Calculated properties

C-type O3Sc2, Cl interstitial defect by HSE06 (remark: a lower state may be missing; a further charge may be stable; this method missed its lab check) -> highest stable charge 3 e, lowest stable charge -1 e
Ge4Se3S (P-1), Cu on Ge's site, an ordered alloy, on the 2i site with 1 S + 2 Se neighbours at a mean 2.53 Å by HSE06 (remark: this method missed its lab check) -> highest stable charge 0.00 e, lowest stable charge -1 e
FeSi-type RuSi, substitutional I on the Si site by r2SCAN with HSE06 band edges (remark: a further charge may be stable; this method missed its lab check) -> highest stable charge 3 e, lowest stable charge 1 e
As2Se3 (C2/m, #12), Mg interstitial defect by DD-RSH-CAM (remark: a further charge may be stable; a lower state may be missing; this method missed its lab check) -> highest stable charge 2 e, lowest stable charge 0.00 e
3C-CSi, substitutional O on the C site by r2SCAN with HSE06 band edges (remark: a further charge may be stable) -> highest stable charge 2 e, lowest stable charge 0.00 e
polar orthorhombic HfO2 (Pca2_1, #29), substitutional Er on the Hf site by HSE06 (remark: not checked against measurements) -> highest stable charge 1 e, lowest stable charge -1 e
Ga on Te's site in free-standing monolayer GaTe by HSE06 -> highest stable charge 1 e, lowest stable charge -1 e
zinc blende AlSb, substitutional O on the Sb site by HSE06 (remark: a further charge may be stable; this method missed its lab check) -> highest stable charge 1 e, lowest stable charge -1 e
galena (PbS) (Fm-3m), interstitial Ta by DD-RSH-CAM (remark: a lower state may be missing; a further charge may be stable; this method missed its lab check) -> highest stable charge 5 e, lowest stable charge 0.00 e
cubic O3SrTi, substitutional La on the Sr site by r2SCAN with HSE06 band edges (remark: a further charge may be stable; this method missed its lab check) -> highest stable charge 1 e, lowest stable charge 0.00 e
diamond cubic Si (Fd-3m), interstitial B by HSE06 (remark: a lower state may be missing; the guest may have taken a host atom's site; a further charge may be stable; this method missed its lab check) -> highest stable charge 1 e
wurtzite AlN (P6_3mc, #186), substitutional Pt on the Al site by DD-RSH-CAM -> highest stable charge 3 e, lowest stable charge -3 e
hexagonal BN, C interstitial defect by r2SCAN+rVV10 with HSE06 band edges (remark: a lower state may be missing) -> highest stable charge 2 e, lowest stable charge -2 e
cubic diamond (C), Ru interstitial defect by DD-RSH-CAM (remark: a lower state may be missing; this method missed its lab check) -> highest stable charge 2 e, lowest stable charge -1 e
Al7InN8 (Cm, #8), substitutional Ir on the Al site, an ordered alloy, on the 4b site with 4 N neighbours at a mean 1.90 Å by DD-RSH-CAM -> highest stable charge 2 e
2H-MoTe2, Cu interstitial defect by r2SCAN+rVV10 with HSE06 band edges (remark: a lower state may be missing) -> highest stable charge 1 e, lowest stable charge 0.00 e